According to optB86b-vdW on r²SCAN geometries, Nb_i migration in ZrSi2 (Cmcm, #63) (c < a < b setting) (remark: not checked against measurements) has a diffusion barrier along [100] of 1.88 eV, an Em in the (010) plane of 1.97 eV, an upper bound on the 3D migration barrier of 4.25 eV and a highest saddle-point energy along the Nb diffusion path relative to bulk Nb of 4.46 eV.

At the RPBE level, diffusion of the pair of substitutional Al and a vacancy on Si sites in bulk C54 TiSi2 (remark: not checked against measurements) shows a migration energy (Em) of 0.71 eV.

According to HSE, diffusion of the W_Ge-Va_Ge complex in rutile GeO2 (path: the lowest for long-range travel along one line, charge -2) (remark: not checked against measurements) has a barrier height for migration of 4.63 eV, a pressure derivative of the migration barrier, dE_m/dP of 7.7 Å³, a rate of change of the diffusion barrier with equibiaxial tensile strain in the (001) plane of -143 meV/% and a change in migration barrier per unit tensile strain, uniaxial stress along [100] of -39 meV/%.

At the RPBE on r²SCAN geometries level, iridium diffusing by the vacancy mechanism in RhAl (Pm-3m, #221) (substituting for Rh, as a complex with a vacant Rh site) (remark: not checked against measurements; activation energies built on it missed their lab check) shows a migration barrier in all three dimensions of 3.86 eV and an energy of the highest solute–vacancy exchange transition state above the lowest-energy solute–vacancy pair of 3.86 eV.

At the r²SCAN level, diffusion of the interstitial O along the Σ5 (310)[001] symmetric tilt grain boundary in fluorite NiSi2 (remark: not checked against measurements) shows a migration energy barrier in the [001] direction of 1.56 eV, a migration energy barrier in the [1-30] direction of 1.99 eV, an excess migration barrier over bulk for the easiest direction of 0.59 eV and a migration barrier in the easiest direction minus the bulk's, plus the segregation energy of -1.13 eV.

According to RPBE on r²SCAN geometries, Re migration by the interstitial mechanism in IrSi (Pnma) (axes b < a < c) (remark: not checked against measurements) has a diffusion barrier along [010] of 2.13 eV, a migration barrier in all three dimensions of 2.37 eV and a highest saddle-point energy along the Re diffusion path relative to bulk Re of 4.84 eV.

At the RPBE on r²SCAN geometries level, Co_i migration in NbSi2 (P6222, #180) (remark: not checked against measurements) shows a diffusion barrier along [100] of 2.35 eV, a migration barrier in all three dimensions of 2.41 eV and a highest saddle-point energy along the Co diffusion path relative to bulk Co of 3.37 eV.

At the r²SCAN level, Fe migration by the vacancy mechanism in ScAl (Pm-3m) (on Sc's site, paired with a vacancy of Sc) (remark: not checked against measurements; activation energies built on it missed their lab check) shows a migration barrier in all three dimensions of 1.46 eV and an energy of the highest solute–vacancy exchange transition state above the lowest-energy solute–vacancy pair of 1.46 eV.

According to optB86b-vdW on r²SCAN geometries, Pd_i migration in NbB2 (P6/mmm, #191) (remark: not checked against measurements) has an Em in the (001) plane of 3.57 eV, an upper bound on the 3D migration barrier of 3.64 eV, a highest saddle-point energy along the Pd diffusion path relative to bulk Pd of 10.29 eV, a relative energy of the true interstitial configuration, referenced to the most stable configuration with the atom on a host site of 3.44 eV and a direct interstitial hopping barrier (no intermediate substitutional configuration) of 0.14 eV.

According to GGA-PBEsol, diffusion of the pair of substitutional S and a vacancy on Si sites along the (110) twin boundary in MnP-type NiSi (remark: not checked against measurements) has a migration energy barrier in the [001] direction of 1.84 eV, a migration energy barrier in the [1-10] direction of 1.84 eV, an excess migration barrier over bulk for the easiest direction of 0.28 eV and a migration barrier in the easiest direction minus the bulk's, plus the segregation energy of -0.64 eV.

According to PBEsol on r²SCAN geometries, lanthanum diffusing by the vacancy mechanism in NbC (Fm-3m, #225) (substituting for Nb, as a complex with a vacant Nb site) (remark: not checked against measurements; the ideal crystal is unstable in this method; an upper bound; activation energies built on it missed their lab check) has a migration barrier in all three dimensions of 4.83 eV and an energy of the highest solute–vacancy exchange transition state above the lowest-energy solute–vacancy pair of 4.00 eV.

At the r²SCAN level, Si_i migration in theta-Al2O3 (path: the lowest for long-range travel along one line, charge 0) (remark: not checked against measurements) shows a barrier height for migration of 0.33 eV, a pressure derivative of the migration barrier, dE_m/dP of -1.2 Å³, a rate of change of the diffusion barrier with equibiaxial tensile strain in the (001) plane of 35 meV/% and a change in migration barrier per unit tensile strain, uniaxial stress along [100] of -12 meV/%.

At the optB86b-vdW on r²SCAN geometries level, potassium diffusing by the vacancy mechanism in NbN (P-6m2, #187) (substituting for Nb, as a complex with a vacant Nb site) (remark: not checked against measurements; a structure wasn't relaxed in its final electronic state; activation energies built on it missed their lab check) shows an Em in the (001) plane of 3.06 eV, an upper bound on the 3D migration barrier of 3.39 eV and an energy of the highest solute–vacancy exchange transition state above the lowest-energy solute–vacancy pair of 0.36 eV.

According to optB86b-vdW on r²SCAN geometries, rhodium diffusing by the vacancy mechanism in MoN (Pnma, #62) (Mo-site substitution plus Mo vacancy, b < c < a cell convention) (remark: not checked against measurements; the perfect host can distort, which makes this less sure; activation energies built on it missed their lab check) has a diffusion barrier along [010] of 2.91 eV, an upper-bound migration barrier for diffusion in the (100) plane of 3.15 eV, an upper bound on the 3D migration barrier of 3.16 eV and an energy of the highest solute–vacancy exchange transition state above the lowest-energy solute–vacancy pair of 1.66 eV.

At the RPBE level, diffusion of the pair of substitutional S and a vacancy on Si sites along the coincidence interface of C54 TiSi2(001) with N-terminated wurtzite AlN(000-1) (supercell of 4:9 surface unit cells, 0.1° in-plane rotation, 2.5% and 1.9% strain applied to AlN, indexed with a < b < c) (remark: the same calculation in r2SCAN missed its lab check; an idealized interface) shows a migration energy barrier in the [110] direction of 1.96 eV, a migration energy in the plane, orthogonal to [110] of 1.96 eV, an excess migration barrier over bulk for the easiest direction of 1.08 eV and a migration barrier in the easiest direction minus the bulk's, plus the segregation energy of -0.80 eV.

At the optB86b-vdW on r²SCAN geometries level, Cd migration by the vacancy mechanism in Hf (P63/mmc) (on Hf's site, paired with a vacancy of Hf) (remark: not checked against measurements) shows an Em in the (001) plane of 0.92 eV, an upper bound on the 3D migration barrier of 1.02 eV, an energy of the highest solute–vacancy exchange transition state above the lowest-energy solute–vacancy pair of 0.92 eV and a vacancy–solute binding energy, positive for attraction of 0.08 eV.

According to RPBE on r²SCAN geometries, zinc diffusing by the vacancy mechanism in RuSi (Pm-3m, #221) (substituting for Ru, as a complex with a vacant Ru site) (remark: not checked against measurements; an upper bound; activation energies built on it missed their lab check) has a migration barrier in all three dimensions of 3.35 eV and an energy of the highest solute–vacancy exchange transition state above the lowest-energy solute–vacancy pair of 1.06 eV.

At the RPBE on r²SCAN geometries level, Y migration by the vacancy mechanism in Pd2Si (P-62m) (on Pd's site, paired with a vacancy of Pd) (remark: not checked against measurements; activation energies built on it missed their lab check) shows an Em in the (001) plane of 0.97 eV, an upper bound on the 3D migration barrier of 2.02 eV and an energy of the highest solute–vacancy exchange transition state above the lowest-energy solute–vacancy pair of 0.56 eV.

According to GGA-PBEsol, Cu migration by the interstitial mechanism in wurtzite BeO (P63mc) (path: the lowest for long-range travel within one plane, charge 0) (remark: not checked against measurements) has a barrier height for migration of 0.55 eV.

According to optB86b-vdW on r²SCAN geometries, Fe migration by the vacancy mechanism in ZrN (Fm-3m) (on Zr's site, paired with a vacancy of Zr) (remark: not checked against measurements; activation energies built on it missed their lab check) has a migration barrier in all three dimensions of 2.92 eV and an energy of the highest solute–vacancy exchange transition state above the lowest-energy solute–vacancy pair of 2.92 eV.

According to optB86b-vdW on r²SCAN geometries, lanthanum diffusing by the vacancy mechanism in NiAl (Pm-3m, #221) (substituting for Ni, as a complex with a vacant Ni site) (remark: not checked against measurements; activation energies built on it missed their lab check) has a migration barrier in all three dimensions of 2.37 eV and an energy of the highest solute–vacancy exchange transition state above the lowest-energy solute–vacancy pair of 2.37 eV.

According to PBEsol on r²SCAN geometries, vanadium diffusing by the vacancy mechanism in Ni2Si (Pnma, #62) (at a Ni lattice site with a paired Ni vacancy, cell axes ordered b < a < c) (remark: not checked against measurements; activation energies built on it missed their lab check) has a diffusion barrier along [010] of 1.60 eV, an upper bound on the 3D migration barrier of 1.91 eV and an energy of the highest solute–vacancy exchange transition state above the lowest-energy solute–vacancy pair of 1.32 eV.

At the optB86b-vdW on r²SCAN geometries level, silver diffusing by the vacancy mechanism in ZrC (Fm-3m, #225) (substituting for C, as a complex with a vacant C site) (remark: not checked against measurements; activation energies built on it missed their lab check) shows a migration barrier in all three dimensions of 3.36 eV and an energy of the highest solute–vacancy exchange transition state above the lowest-energy solute–vacancy pair of 2.12 eV.

According to GGA-PBEsol, diffusion of the interstitial O along the Σ9 (221)[1-10] symmetric tilt grain boundary in CsCl-type RuAl (remark: not checked against measurements) has a migration energy barrier in the [1-10] direction of 1.78 eV, a migration energy barrier in the [11-4] direction of 2.15 eV, an excess migration barrier over bulk for the easiest direction of 0.40 eV and a migration barrier in the easiest direction minus the bulk's, plus the segregation energy of -0.91 eV.